## ordered Hf<sub>0.25</sub>Zr<sub>0.75</sub>O<sub>2</sub> [P-4m2], -0.8% biaxial strain in the (001) plane
GGA-PBE results
mean atomic volume: 11.3 Å³ per atom

## NaLiNb2O6 [R3]
RPBE results
electron effective mass: 1.59 m_e

## wurtzite GaN, +2% biaxial strain in the (0001) plane
GGA-PBE results
unit cell dimension a: 3.283 Å
unit cell dimension c: 5.197 Å
ρ: 5.734 g/cm³
mean nearest-neighbor separation: 1.980 Å
smallest first-neighbour distance of gallium: 1.980 Å
maximum first-shell Ga–neighbour separation r<sub>max</sub>: 1.994 Å
experiment: unstrained GaN (hexagonal, P63mc): density 6.1 g/cm³ (293 K); unstrained GaN (wurtzite, P63mc): a = 3.189, c = 5.185 Å (298 K)

## InAlAsSb [Pmm2]
GGA-PBEsol results
ΔE<sub>f</sub>: -0.18 eV/atom